First-principles data

## single Pd atom on freestanding pristine monolayer 1T-PtS2, adsorption site, 48-atom periodic sheet
r2SCAN+rVV10 results
HOMO level, with the atom-side vacuum level as zero: -5.69 eV
bottom empty electronic level, measured from the vacuum level on the side where the atom sits: -4.60 eV

## one Fe atom on a free-standing trigonal-prismatic (1H) WS2 monolayer missing one S atom from its upper face, relaxed adsorption geometry, approach from above, periodic sheet of 80 atoms
r2SCAN+rVV10 results
HOMO level, with the atom-side vacuum level as zero: -4.78 eV
bottom empty electronic level, measured from the vacuum level on the side where the atom sits: -4.16 eV

## free-standing monolayer 1H-WS2 with two S vacancies, one in each face and as close as they can be, 79-atom periodic supercell
HSE06+rVV10 on r2SCAN+rVV10 geometries results
energy of the highest occupied state referenced to the vacuum level: -6.18 eV
vacuum-referenced LUMO energy: -4.34 eV

## single Ti atom on free-standing monolayer 1H-WS2 with a V_WS3 vacancy complex (one W and three neighbouring S, cut from the upper face), relaxed adsorption geometry, approach from above, periodic sheet of 77 atoms
r2SCAN+rVV10 results
HOMO level, with the atom-side vacuum level as zero: -5.81 eV
bottom empty electronic level, measured from the vacuum level on the side where the atom sits: -5.37 eV

## one magnesium atom on an unsupported, defect-free monolayer of GaS, adsorption site, 64-atom periodic sheet
HSE06+rVV10 on r2SCAN+rVV10 geometries results
HOMO level, with the atom-side vacuum level as zero: -4.96 eV
bottom empty electronic level, measured from the vacuum level on the side where the atom sits: -3.62 eV

## one Y atom on free-standing pristine monolayer 1H-MoTe2, where it lands, in a periodic sheet of 63 atoms
HSE06+rVV10 on r2SCAN+rVV10 geometries results
HOMO level, with the atom-side vacuum level as zero: -3.97 eV
bottom empty electronic level, measured from the vacuum level on the side where the atom sits: -3.53 eV

## one Sr atom on free-standing monolayer 1H-WS2 with one W vacancy, where it lands, in a periodic sheet of 80 atoms
HSE06+rVV10 on r2SCAN+rVV10 geometries results
HOMO level, with the atom-side vacuum level as zero: -4.52 eV
bottom empty electronic level, measured from the vacuum level on the side where the atom sits: -3.75 eV

## free-standing monolayer 1H-MoS2 with a vacancy of one Mo and three of its S neighbours (cut from the upper face), in a periodic sheet of 77 atoms
r2SCAN+rVV10 results
highest filled level relative to the vacuum (upper face): -5.88 eV
lowest empty level relative to the vacuum (upper face): -4.88 eV

## one sodium atom on an unsupported, defect-free monolayer of GaS, adsorption site, 64-atom periodic sheet
HSE06+rVV10 on r2SCAN+rVV10 geometries results
remark: the spin state depends on the k-mesh
HOMO level, with the atom-side vacuum level as zero: -2.94 eV
bottom empty electronic level, measured from the vacuum level on the side where the atom sits: -2.69 eV

## one Au atom on free-standing monolayer 1H-WS2 with a vacancy of one W and three of its S neighbours (cut from the upper face), where it lands from above, in a periodic sheet of 77 atoms
HSE06+rVV10 on r2SCAN+rVV10 geometries results
HOMO level, with the atom-side vacuum level as zero: -5.69 eV
bottom empty electronic level, measured from the vacuum level on the side where the atom sits: -4.96 eV

## one cadmium atom on an unsupported, defect-free monolayer of 1H-MoTe2, adsorption site, 63-atom periodic sheet
r2SCAN+rVV10 results
HOMO level, with the atom-side vacuum level as zero: -5.11 eV
bottom empty electronic level, measured from the vacuum level on the side where the atom sits: -3.93 eV

## one Zn atom on a free-standing 1H-MoSe2 monolayer with a top-bottom Se vacancy pair at the closest possible separation, adsorption site, 79-atom periodic sheet
r2SCAN+rVV10 results
HOMO level, with the atom-side vacuum level as zero: -4.99 eV
bottom empty electronic level, measured from the vacuum level on the side where the atom sits: -4.35 eV